Simulation summary

crystal & space group & functional & minimum optical phonon frequency ω_min at the Γ point (imaginary modes negative) [cm^-1] \\
\hline
InGa3TeSe3 & #156 & MACE-MPA-0+D3(BJ) (machine-learned potential) & 21.38 \\